Computed values

* rhombohedral gallium(III) fluoride: PBEsol (remark: doubtful: two programs disagree under PBEsol) hole effective mass (harmonic mean over directions) 4.178 m_0